With MACE-MPA-0 (machine-learned potential), we obtain for monoclinic Ti2TaNbO8 (titanium tantalum niobium oxide) (space group C2/m) a shear modulus (Hill average) of 78.53 GPa and a Young's modulus (Hill average) of 207.8 GPa.
Calculations on BaCaSn2O6 (space group P4/mmm) with SevenNet-0 (machine-learned potential) yield a shear modulus (Hill average) of 72.74 GPa, a Young's modulus (Hill average) of 185.6 GPa, an elastic constant C11 of 251.4 GPa, an elastic constant C12 of 85.61 GPa, an elastic constant C13 of 76.85 GPa and an elastic constant C33 of 257.4 GPa.
With GFN1-xTB (tight binding), we obtain for trigonal In2Ga3AlP6 (indium gallium aluminum phosphide) (space group P3m1) a shear modulus (Hill average) of 33.94 GPa, a Young's modulus (Hill average) of 87.88 GPa, an elastic constant C11 of 116.9 GPa, an elastic constant C12 of 49.91 GPa, an elastic constant C13 of 40.24 GPa and an elastic constant C33 of 149.6 GPa.
Calculations on tetragonal AlGa2NAs2 (space group I-4m2) with GGA-PBE (remark: doubtful) yield a shear modulus (Hill average) of 44.77 GPa, a Young's modulus (Hill average) of 113.5 GPa, an elastic constant C11 of 147.9 GPa, an elastic constant C12 of 40.15 GPa, an elastic constant C13 of 58.13 GPa and an elastic constant C33 of 123.4 GPa.
Calculations on hexagonal TaCrN2 (tantalum chromium nitride) (space group P-6) with MACE-MPA-0 (machine-learned potential) yield a shear modulus (Hill average) of 56.19 GPa, a Young's modulus (Hill average) of 156.5 GPa, an elastic constant C11 of 271.2 GPa, an elastic constant C12 of 226.2 GPa, an elastic constant C13 of 187.8 GPa and an elastic constant C33 of 479.4 GPa.
With rigid-ion Morse (force field), we obtain for B3 zinc oxide a shear modulus (Hill average) of 37.99 GPa, a Young's modulus (Hill average) of 105.2 GPa, an elastic constant C11 of 171.9 GPa, an elastic constant C12 of 141.4 GPa, an elastic constant C44 of 68.87 GPa and a Poisson's ratio (Hill average) of 0.384. As measured, ZnO (P63mc) has a Poisson's ratio of 0.348 (ceramic, 298 K, 1.8% porosity). As measured, ZnO (wurtzite, P63mc) has a Young's modulus of 124 GPa (Voigt average from measured single-crystal stiffnesses). As measured, ZnO (zincite, P63mc) has a shear modulus of 44.2 GPa (polycrystal, 298 K, 99% dense, ultrasonic interferometry).
With GGA-PBE, we obtain for rhombohedral Sn2SSe (space group R-3m) a shear modulus (Hill average) of 30.33 GPa, a Young's modulus (Hill average) of 75.81 GPa, an elastic constant C11 of 88.87 GPa, an elastic constant C12 of 25.91 GPa, an elastic constant C13 of 37.18 GPa and an elastic constant C33 of 76.14 GPa.
Calculations on orthorhombic YAg2Te2F (space group Cmmm) with PET-MAD-S 1.6 (machine-learned potential) yield a shear modulus (Hill average) of 20.57 GPa, a Young's modulus (Hill average) of 53.77 GPa, a Poisson's ratio (Hill average) of 0.307, a longitudinal speed of sound in a polycrystal of 3.481 km/s, a transverse speed of sound in a polycrystal of 1.836 km/s and an elastic Debye temperature of 205.6 K.
With PET-OMAD-S (machine-learned potential), we obtain for hexagonal molybdenum dinitride (space group P63/mmc) a shear modulus (Hill average) of 186.1 GPa, a Young's modulus (Hill average) of 467.5 GPa, an elastic constant C11 of 480.6 GPa, an elastic constant C12 of 187.9 GPa, an elastic constant C13 of 193.6 GPa and an elastic constant C33 of 851.8 GPa.
With GFN1-xTB (tight binding), we obtain for cubic tungsten (space group Im-3m) a shear modulus (Hill average) of 140.7 GPa, a Young's modulus (Hill average) of 362.1 GPa, an elastic constant C11 of 424.4 GPa, an elastic constant C12 of 212.3 GPa and an elastic constant C44 of 170.1 GPa. Experiment gives it a shear modulus of 161 GPa (polycrystal, 293 K), a Young's modulus of 407 GPa (bcc, 293 K), a C11 of 501 GPa (cubic, single crystal, 293 K), a C12 of 198 GPa (cubic, single crystal, 293 K) and a C44 of 152 GPa (single crystal, 298 K).
With GGA-PBEsol, we obtain for cubic Na2PtH6 (sodium platinum hydride) (space group Fm-3m) a shear modulus (Hill average) of 16.55 GPa, a Young's modulus (Hill average) of 40.66 GPa, an elastic constant C11 of 44.63 GPa, an elastic constant C12 of 15.10 GPa and an elastic constant C44 of 17.86 GPa.
With PET-OMat-S (machine-learned potential), we obtain for monoclinic Sn5Ge5Si2 (space group Cm) a shear modulus (Hill average) of 30.39 GPa and a Young's modulus (Hill average) of 75.27 GPa.
Calculations on tetragonal Sr2HfSnO6 (strontium hafnium tin oxide) (space group P4/m) with MACE-MPA-0+D3(BJ) (machine-learned potential) yield a shear modulus (Hill average) of 92.89 GPa, a Young's modulus (Hill average) of 231.4 GPa, an elastic constant C11 of 248.7 GPa, an elastic constant C12 of 92.76 GPa, an elastic constant C13 of 91.84 GPa and an elastic constant C33 of 322.6 GPa.
Calculations on Cd4SSe2Te (space group Cm) with Stillinger-Weber (force field) yield a shear modulus (Hill average) of 29.21 GPa, a Young's modulus (Hill average) of 73.75 GPa, a Poisson's ratio (Hill average) of 0.263, a longitudinal speed of sound in a polycrystal of 4.021 km/s, a transverse speed of sound in a polycrystal of 2.282 km/s and an elastic Debye temperature of 247.6 K.
Calculations on magnesium metagermanate ilmenite with LDA yield a shear modulus (Hill average) of 106.8 GPa, a Young's modulus (Hill average) of 270.1 GPa, an elastic constant C11 of 380.2 GPa, an elastic constant C12 of 148.2 GPa and an elastic constant C13 of 93.50 GPa.
With PET-MAD-S 1.6 (machine-learned potential), we obtain for hexagonal Na6SbBi (space group P-6m2) a shear modulus (Hill average) of 10.98 GPa, a Young's modulus (Hill average) of 27.82 GPa, an elastic constant C11 of 42.85 GPa, an elastic constant C12 of 15.79 GPa, an elastic constant C13 of 4.80 GPa and an elastic constant C33 of 42.86 GPa.
With PET-OMat-S (machine-learned potential), we obtain for trigonal In3Al2GaN6 (indium aluminum gallium nitride) (space group P31m) a shear modulus (Hill average) of 78.06 GPa, a Young's modulus (Hill average) of 198.3 GPa, an elastic constant C11 of 246.9 GPa, an elastic constant C12 of 90.71 GPa, an elastic constant C13 of 79.06 GPa and an elastic constant C33 of 304.8 GPa.
With MACE-MPA-0 (machine-learned potential), we obtain for Y2CrMnO6 (space group P-6m2) a shear modulus (Hill average) of 61.97 GPa, a Young's modulus (Hill average) of 164.2 GPa, an elastic constant C11 of 225.1 GPa, an elastic constant C12 of 115.7 GPa, an elastic constant C13 of 126.0 GPa and an elastic constant C33 of 217.3 GPa.
Calculations on rhombohedral intermetallic Nb3V3Sn2 (space group R32) with MACE-MPA-0 (machine-learned potential) yield a shear modulus (Hill average) of 54.48 GPa, a Young's modulus (Hill average) of 142.6 GPa, an elastic constant C11 of 192.2 GPa, an elastic constant C12 of 106.2 GPa, an elastic constant C13 of 84.41 GPa and an elastic constant C33 of 187.6 GPa.
With MACE-MPA-0 (machine-learned potential), we obtain for BaSeTe (space group Cc) a shear modulus (Hill average) of 9.09 GPa, a Young's modulus (Hill average) of 24.52 GPa, a Poisson's ratio (Hill average) of 0.348, a longitudinal speed of sound in a polycrystal of 2.821 km/s, a transverse speed of sound in a polycrystal of 1.361 km/s and an elastic Debye temperature of 134.6 K.
Calculations on orthorhombic MoGeO4 (space group Cmmm) with SevenNet-0 (machine-learned potential) (remark: doubtful: it relaxed to a cell whose proportions differ from the given one's by over 8%) yield a shear modulus (Hill average) of 62.82 GPa, a Young's modulus (Hill average) of 170.9 GPa, a Poisson's ratio (Hill average) of 0.360, a longitudinal speed of sound in a polycrystal of 6.989 km/s, a transverse speed of sound in a polycrystal of 3.267 km/s and an elastic Debye temperature of 493.4 K.
Calculations on hexagonal Ba2KPCl2 (space group P-6m2) with PET-OMat-S (machine-learned potential) yield a shear modulus (Hill average) of 12.19 GPa, a Young's modulus (Hill average) of 30.92 GPa, an elastic constant C11 of 40.08 GPa, an elastic constant C12 of 19.55 GPa, an elastic constant C13 of 6.05 GPa and an elastic constant C33 of 56.61 GPa.
Calculations on GaAlSb2 (space group P3m1) with GGA-PBE yield a shear modulus (Hill average) of 27.08 GPa, a Young's modulus (Hill average) of 68.05 GPa, an elastic constant C11 of 87.19 GPa, an elastic constant C12 of 30.38 GPa, an elastic constant C13 of 20.35 GPa and an elastic constant C33 of 102.5 GPa.
Calculations on half-Heusler NiVAs with SevenNet-l3i5 (machine-learned potential) yield a shear modulus (Hill average) of 22.78 GPa, a Young's modulus (Hill average) of 64.16 GPa, an elastic constant C11 of 161.8 GPa, an elastic constant C12 of 93.95 GPa, an elastic constant C44 of 17.37 GPa and a Poisson's ratio (Hill average) of 0.408.